interstitial Nb in amorphous MoN, relaxed from the largest voids, mean over sites; r2SCAN (remark: this method missed its lab check; a learned potential made the glass; single hops understate the barrier to diffusion); lowest barrier for a single hop: 1.35 eV; saddle-point solution energy of the lowest-barrier hop vs. bulk Nb: 0.53 eV
interstitial Ge in amorphous Ta₃₉Al₁₄N₄₇, relaxed from the largest voids, mean over sites; RPBE on r2SCAN geometries (remark: the same calculation in r2SCAN missed its lab check; a learned potential made the glass; other atoms move most in some hops; some hops don't start from their lowest state; single hops understate the barrier to diffusion); lowest barrier for a single hop: 0.90 eV; saddle-point solution energy of the lowest-barrier hop vs. bulk Ge: 3.15 eV